crystal & case & functional & remark & result \\
\hline
amorphous SiO2 with 4.1 OH per nm² & reaction O-H* + RuCpEt(CO)2 → O-RuEt(CO)2* + CpH (RuCpEt(CO)2 = dicarbonyl(cyclopentadienyl)(ethyl)ruthenium) at a full inhibitor layer of acetic acid (bound by AcOH + OH* → C2H3O2* + H2O; 3.4 per nm²), less one molecule per cell,, 1.45 nm² cell, gas at 10 Pa & transition-state theory on optB88-vdW//r2SCAN+rVV10 & not checked against measurements; one patch of a glass that a learned potential made; the slab has a lower form; with estimated vibrations & Arrhenius activation energy of the reaction from the adsorbed state (250 °C) 1.24 eV; log10 of the rate constant of the reaction from the adsorbed state in s⁻¹ (250 °C) 0.3; log10 of the reverse rate constant in s⁻¹ (250 °C) 6.9; Arrhenius activation energy of desorption of the gaseous product (250 °C) 0.96 eV; log10 of the rate constant of desorption of the gaseous product in s⁻¹ (250 °C) 7.4; log10 of the reaction probability per collision (250 °C) -10.0 \\
clean Ru(0001) surface & reaction [C6H17N2Si]* + RuCp2 → C5H5* + [C6H17N2Si]Ru(C5H5)* (RuCp2 = bis(cyclopentadienyl)ruthenium) at a full inhibitor layer of bis(dimethylamino)dimethylsilane (bound by SiMe2(NMe2)2 → SiC6H17N2* + ½ H2; 1.9 per nm²), less one molecule per cell,, 1.57 nm² cell, gas at 10 Pa & transition-state theory on optB88-vdW//r2SCAN+rVV10 & not checked against measurements; from a constrained structure, not a true saddle; with estimated vibrations & log10 of the rate constant of the reaction from the adsorbed state in s⁻¹ (250 °C) -3.3 \\
amorphous Al$_{2}$O$_{3}$ with 7.2 OH/nm² & reaction O-[C3H9Si]* + InCp → O-In* + [C3H9Si]C5H5 (InCp = (cyclopentadienyl)indium) at a full inhibitor layer of (dimethylamino)trimethylsilane (bound by SiMe3(NMe2) + H* → SiC3H9* + C2H7N; 2.7 per nm²), less one molecule per cell,, 1.11 nm² cell, gas at 10 Pa & transition-state theory on rev-vdW-DF2//r2SCAN+rVV10 & not checked against measurements; one patch of a glass that a learned potential made; the slab has a lower form; with estimated vibrations & log10 of the net rate per site in s⁻¹, ignoring competing reactions (150 °C) -18.9; log10 of the net rate per site in s⁻¹, ignoring competing reactions (250 °C) -15.2; log10 of the net rate per site in s⁻¹, ignoring competing reactions (350 °C) -12.7 \\
clean W(110) surface & isopropoxodimethylaluminium adsorbed on a full inhibitor layer of butanethiol (bound by BuSH → C4H9S* + ½ H2; 6.1 per nm²), 1.48 nm² cell, gas at 10 Pa & transition-state theory on rev-vdW-DF2//r2SCAN+rVV10 & not checked against measurements; with estimated vibrations & log10 of the equilibrium fractional coverage by the intact molecule, ignoring reactions (250 °C) -11.2 \\
amorphous MoO3 with 4.1 OH per nm² (a model of molybdenum's native oxide) & reaction Ru(cymene)(chd) → C16H21Ru* + H* (by C-H scission; Ru(cymene)(chd) = (1,3-cyclohexadiene)(p-cymene)ruthenium), 1.46 nm² cell & HSE06-D3(BJ)//r2SCAN+rVV10 & not checked against measurements; its electronic state is in doubt; one patch of a glass that a learned potential made & reaction energy (from the separated reactants to the adsorbed products, with the surface annealed) -2.59 eV \\
amorphous HfO$_{2}$ with 6.7 OH/nm² & reaction MoOCl4 → MoOCl4* (in which the surface's O-H bond parts), 1.19 nm² cell & HSE06-D3(BJ)//r2SCAN+rVV10 & r2SCAN+rVV10 missed its lab check on barriers; a structure isn't fully relaxed; its electronic state is in doubt; one patch of a glass that a learned potential made; other bonds change too & transition-state energy (relative to the separated reactants) -0.27 eV \\
Cl-terminated Si(100)-(2×1), one Cl per surface dimer atom & reaction Ru(PhEt)(Et-chd) → Ru(PhEt)* + Et-chd (Ru(PhEt)(Et-chd) = (1-ethyl-1,4-cyclohexadiene)(ethylbenzene)ruthenium), 1.18 nm² cell, gas at 10 Pa & transition-state theory on rev-vdW-DF2//r2SCAN+rVV10 & this method missed its lab check on sticking probabilities; a lower path may exist; a spin crossing wasn't calculated; an electron probably moves on adsorption; crowded by its periodic images & Arrhenius activation energy of the reaction from the adsorbed state (250 °C) 2.09 eV; log10 of the rate constant of the reaction from the adsorbed state in s⁻¹ (250 °C) -6.2 \\
bare TiN(100) & reaction C2H5O* → C2H5* + O* at a full inhibitor layer of ethanol (bound by EtOH → C2H5O* + ½ H2; 6.7 per nm²), 1.78 nm² cell & transition-state theory on rev-vdW-DF2//r2SCAN+rVV10 & r2SCAN+rVV10 missed its lab check on layers' densities and losses; the product can fall back, so it assumes a further step that takes 1 s; the products may lie far above their lowest places; with estimated vibrations & log10 of the net rate per site in s⁻¹, ignoring competing reactions (150 °C) -10.0; log10 of the net rate per site in s⁻¹, ignoring competing reactions (250 °C) -7.9; log10 of the net rate per site in s⁻¹, ignoring competing reactions (350 °C) -6.6; log10 of the net rate per site in s⁻¹, ignoring competing reactions (450 °C) -5.6 \\
clean Mo(110) surface & reaction C9H13O3Si* + H2 → SiPh(OMe)3 + H* at a full inhibitor layer of trimethoxy(phenyl)silane (bound by SiPh(OMe)3 → SiC9H13O3* + ½ H2; 1.3 per nm²), 1.54 nm² cell, gas at 10 Pa & transition-state theory on rev-vdW-DF2//r2SCAN+rVV10 & r2SCAN+rVV10 missed its lab check on layers' densities and losses & Arrhenius activation energy of desorption of the gaseous product (250 °C) 3.73 eV; log10 of the rate constant of desorption of the gaseous product in s⁻¹ (250 °C) -13.6 \\
bare cubic TaN(100), distorted & reaction aniline → NHPh* + H* (by N-H scission, with the H going to the surface's N), 1.54 nm² cell & optB88-vdW//r2SCAN+rVV10 & not checked against measurements; a structure isn't fully relaxed; its electronic state is in doubt; the ideal slab's distortion is peculiar to this cell & reaction energy (from the separated reactants to the adsorbed products, with the surface annealed) -1.77 eV \\
wurtzite CoO(0001) with 5.7 bridging OH per nm² (a model of cobalt's native oxide) & MoCl5 adsorbed on a full inhibitor layer of 3-hexyne (bound by hexyne + H* → C6H11*; 2.8 per nm²), 1.40 nm² cell, gas at 10 Pa & transition-state theory on r2SCAN+rVV10 & not checked against measurements; the adsorbed precursor is ionized, so this holds only at about one per cell; with estimated vibrations & log10 of the equilibrium fractional coverage by the intact molecule, ignoring reactions (400 °C) -5.0 \\
a-Ta$_{2}$O$_{5}$ (4.7 OH/nm²) bearing O-MoOCl$_{3}$* from O-H* + MoOCl$_{4}$ → O-MoOCl$_{3}$* + HCl & reaction MoOCl3* + H2 → MoHOCl2* + HCl, 1.27 nm² cell & ωB97M-V//r2SCAN+rVV10 & not checked against measurements; one patch of a glass that a learned potential made; the precursor's own reaction is doubtful; the slab has a lower form & reaction energy (from the separated reactants to the adsorbed products) 0.44 eV; reaction energy (from the separated reactants to the separated products) 0.73 eV; desorption energy of the gaseous product 0.30 eV \\